Simulation summary

With LAK, we obtain for LuRh3B2 in P6/mmm (r2SCAN structure) a ⟨v_F⟩ of 6.15 ×10⁵ m/s.
Calculations on CrB-type SrGe (after r2SCAN structural relaxation, unit cell with c < a < b) with DFT (r2SCAN) yield a ⟨v_F⟩ of 5.70 ×10⁵ m/s.
Calculations on La3Tl5 in Cmcm, no. 63 (r2SCAN-optimized geometry with lattice parameters b < a < c) with LAK yield a ⟨v_F⟩ of 3.59 ×10⁵ m/s.
With LAK, we obtain for Ca3Ir4Ge4 in I-43m (r2SCAN structure) a ⟨v_F⟩ of 2.85 ×10⁵ m/s.